Simulation summary

formula  method  remark  log10 k_des(200 °C) in s⁻¹  log10 k_des(300 °C) in s⁻¹  log10 k_des(400 °C) in s⁻¹
AlCl adspecies on the Al termination of Ni2Al3(10-11)  detailed balance with unit sticking on r²SCAN+rVV10//rev-vdW-DF2  the same calculation in rev-vdW-DF2 missed its lab check on binding energies  -11.2  -6.5  -3.3
SiCl3CH3 adsorbed on tetragonal MoSi2(110) with mixed Mo/Si termination  detailed balance with unit sticking on optB88-vdW//rev-vdW-DF2  the same calculation in rev-vdW-DF2 missed its lab check on binding energies  -1.1  2.0  4.1